Computed values

| Crystal | Symmetry | System | Theory | Excess relaxation volume of the pair over the two separated defects combined [Å³] | Largest displacement among the host lattice atoms [Å] | Bader charge on Mg [e] | Closest Mg-Cu contact [Å] | Displacement of Mg from the ideal lattice site [Å] | Bader charge on Cl [e] |
|---|---|---|---|---|---|---|---|---|---|
| Cu | Fm-3m, cubic | pair of substitutional Mg and Cl atoms on the Cu sublattice, 108-site supercell, 4.42 Å apart, on lattice sites 4.37 Å apart, sharing 2 host neighbours | r²SCAN | 0.5 | 0.10 | 1.53 | 2.56 | 0.03 | -0.61 |